DFT results

* La2Y3Ga4 (space group P21/c): r2SCAN meta-GGA elastic constant (C11) 98.3 GPa, elastic constant (C12) 49.4 GPa, elastic constant (C13) 37.5 GPa, elastic constant (C22) 95.8 GPa, elastic constant (C23) 40.3 GPa, elastic constant (C33) 91.3 GPa
* Al9CaFe3 (space group C2/m): r2SCAN meta-GGA elastic constant (C11) 232 GPa, elastic constant (C12) 43.1 GPa, elastic constant (C13) 39.9 GPa, elastic constant (C22) 190 GPa, elastic constant (C23) 61.3 GPa, elastic constant (C33) 209 GPa
* Cu2O14Sr9Zn4 (space group C2/m): r2SCAN meta-GGA elastic constant (C11) 174 GPa, elastic constant (C12) 67.5 GPa, elastic constant (C13) 57.4 GPa, elastic constant (C22) 156 GPa, elastic constant (C23) 65.6 GPa, elastic constant (C33) 132 GPa
* EuSn (space group Cmcm): r2SCAN meta-GGA elastic constant (C11) 67.4 GPa, elastic constant (C12) 21.6 GPa, elastic constant (C13) 24.7 GPa, elastic constant (C22) 83.8 GPa, elastic constant (C23) 18.2 GPa, elastic constant (C33) 81.0 GPa
* CrFe3Mn2O24P6 (space group P1): r2SCAN+U elastic constant (C24) -10.4 GPa, elastic constant (C25) -1.9 GPa, elastic constant (C26) 26.6 GPa, elastic constant (C34) -11.3 GPa, elastic constant (C35) 14.6 GPa, elastic constant (C36) 10.7 GPa
* Hf3N8TiZr3 (space group R-3m): r2SCAN meta-GGA elastic constant (C11) 480 GPa, elastic constant (C12) 130 GPa, elastic constant (C13) 148 GPa, elastic constant (C33) 454 GPa, elastic constant (C44) 191 GPa, elastic constant (C14) -26.1 GPa
* F12MnMo2 (space group P-1): r2SCAN+U+rVV10 elastic constant (C44) 16.5 GPa, elastic constant (C55) 18.8 GPa, elastic constant (C66) 10.7 GPa, elastic constant (C14) -4.3 GPa, elastic constant (C15) -4.3 GPa, elastic constant (C16) 1.5 GPa
* NZnZr6 (space group P-1): r2SCAN meta-GGA elastic constant (C44) 59.7 GPa, elastic constant (C55) 36.4 GPa, elastic constant (C66) 39.4 GPa, elastic constant (C14) -8.7 GPa, elastic constant (C15) -4.5 GPa, elastic constant (C16) 8.5 GPa
* Ga3Ru4Ta (space group I4/mmm): r2SCAN meta-GGA elastic constant (C11) 408 GPa, elastic constant (C12) 153 GPa, elastic constant (C13) 169 GPa, elastic constant (C33) 399 GPa, elastic constant (C44) 121 GPa, elastic constant (C66) 112 GPa
* FeNbP (space group Pnma): r2SCAN meta-GGA elastic constant (C44) 171 GPa, elastic constant (C55) 158 GPa, elastic constant (C66) 164 GPa
* Hf5Y (space group P-62m): r2SCAN meta-GGA elastic constant (C11) 165 GPa, elastic constant (C12) 54.5 GPa, elastic constant (C13) 55.3 GPa, elastic constant (C33) 175 GPa, elastic constant (C44) 53.1 GPa
* InS2Ta (space group P-6m2): r2SCAN meta-GGA elastic constant (C11) 156 GPa, elastic constant (C12) 46.0 GPa, elastic constant (C13) 3.4 GPa, elastic constant (C33) 116 GPa, elastic constant (C44) 12.4 GPa
* BiGaIn2S6 (space group P21/m): r2SCAN+rVV10 elastic constant (C11) 66.0 GPa, elastic constant (C12) 20.9 GPa, elastic constant (C13) 20.4 GPa, elastic constant (C22) 106 GPa, elastic constant (C23) 25.8 GPa, elastic constant (C33) 81.5 GPa
* Ba2Ga2InSb4 (space group C2/m): r2SCAN+rVV10 elastic constant (C44) 26.7 GPa, elastic constant (C55) 26.7 GPa, elastic constant (C66) 28.0 GPa, elastic constant (C15) 8.3 GPa, elastic constant (C25) -1.3 GPa, elastic constant (C35) 1.6 GPa
* AuMg3Zn2 (space group Cmmm): r2SCAN meta-GGA elastic constant (C44) 58.8 GPa, elastic constant (C55) 58.8 GPa, elastic constant (C66) 9.1 GPa
* Cs3O3Ru (space group Cmcm): r2SCAN+rVV10 elastic constant (C11) 49.1 GPa, elastic constant (C12) 21.3 GPa, elastic constant (C13) 16.5 GPa, elastic constant (C22) 60.2 GPa, elastic constant (C23) 20.0 GPa, elastic constant (C33) 63.6 GPa
* InMo2O7F (space group P2/c): r2SCAN meta-GGA elastic constant (C11) 157 GPa, elastic constant (C12) 47.4 GPa, elastic constant (C13) 41.5 GPa, elastic constant (C22) 214 GPa, elastic constant (C23) 110 GPa, elastic constant (C33) 218 GPa
* Ag3NaS2 (space group Fd-3m): r2SCAN meta-GGA elastic constant (C11) 49.9 GPa, elastic constant (C12) 27.2 GPa, elastic constant (C44) 13.2 GPa
* CuInMn4Se8 (space group F-43m): r2SCAN meta-GGA elastic constant (C11) 79.6 GPa, elastic constant (C12) 60.7 GPa, elastic constant (C44) 31.9 GPa
* Ru4Sc3V (space group R-3m): r2SCAN meta-GGA elastic constant (C11) 278 GPa, elastic constant (C12) 120 GPa, elastic constant (C13) 135 GPa, elastic constant (C33) 263 GPa, elastic constant (C44) 97.1 GPa, elastic constant (C14) 22.5 GPa
* P3Pt4Y2 (space group I-4m2): r2SCAN meta-GGA elastic constant (C11) 243 GPa, elastic constant (C12) 110 GPa, elastic constant (C13) 119 GPa, elastic constant (C33) 264 GPa, elastic constant (C44) 27.3 GPa, elastic constant (C66) 18.1 GPa
* C5H4BrCl2CuN (space group C2/c): r2SCAN+rVV10 elastic constant (C11) 22.1 GPa, elastic constant (C12) 10.6 GPa, elastic constant (C13) 8.8 GPa, elastic constant (C22) 15.3 GPa, elastic constant (C23) 13.3 GPa, elastic constant (C33) 24.5 GPa
* Ca3CrTa3N8 (space group R-3m): r2SCAN meta-GGA elastic constant (C11) 415 GPa, elastic constant (C12) 88.6 GPa, elastic constant (C13) 82.0 GPa, elastic constant (C33) 340 GPa, elastic constant (C44) 108 GPa, elastic constant (C14) -20.6 GPa
* Gd2HfO5 (space group Cmcm): r2SCAN meta-GGA elastic constant (C11) 223 GPa, elastic constant (C12) 121 GPa, elastic constant (C13) 87.0 GPa, elastic constant (C22) 263 GPa, elastic constant (C23) 94.0 GPa, elastic constant (C33) 250 GPa
* AuLaOSe (space group Cmme): r2SCAN meta-GGA elastic constant (C11) 140 GPa, elastic constant (C12) 44.2 GPa, elastic constant (C13) 70.1 GPa, elastic constant (C22) 146 GPa, elastic constant (C23) 46.2 GPa, elastic constant (C33) 102 GPa
* Au3InPd4 (space group I4/mmm): r2SCAN meta-GGA elastic constant (C11) 218 GPa, elastic constant (C12) 104 GPa, elastic constant (C13) 155 GPa, elastic constant (C33) 185 GPa, elastic constant (C44) 83.4 GPa, elastic constant (C66) 33.8 GPa
* La2O6RhSr (space group P21/c): r2SCAN meta-GGA elastic constant (C11) 201 GPa, elastic constant (C12) 145 GPa, elastic constant (C13) 87.7 GPa, elastic constant (C22) 221 GPa, elastic constant (C23) 90.5 GPa, elastic constant (C33) 188 GPa
* GaGe3Mg4 (space group Pmm2): r2SCAN meta-GGA elastic constant (C44) 11.2 GPa, elastic constant (C55) 14.0 GPa, elastic constant (C66) 20.9 GPa
* Ba3SeTe2 (space group P-3m1): r2SCAN+rVV10 elastic constant (C11) 59.8 GPa, elastic constant (C12) 18.5 GPa, elastic constant (C13) 26.2 GPa, elastic constant (C33) 52.1 GPa, elastic constant (C44) 29.0 GPa, elastic constant (C14) 11.0 GPa
* K4N6O12Ru (space group R-3): r2SCAN meta-GGA elastic constant (C15) -1.6 GPa
* CoMnS3 (space group P-1): r2SCAN meta-GGA elastic constant (C44) 28.3 GPa, elastic constant (C55) 27.8 GPa, elastic constant (C66) 52.3 GPa, elastic constant (C14) -14.5 GPa, elastic constant (C15) -20.3 GPa, elastic constant (C16) -3.5 GPa
* Si6Ti2W (space group C222): r2SCAN meta-GGA elastic constant (C11) 372 GPa, elastic constant (C12) 62.6 GPa, elastic constant (C13) 72.3 GPa, elastic constant (C22) 370 GPa, elastic constant (C23) 65.0 GPa, elastic constant (C33) 467 GPa